formula & system & theory & remark & distance from N to the nearest host atom [Å] & coordination of N \\
\hline
additional N atom in a-Ti35Al15N50 & strongest binding site per cell, averaged across cells & r²SCAN & a learned potential made the glass & 1.90 & 5.7 \\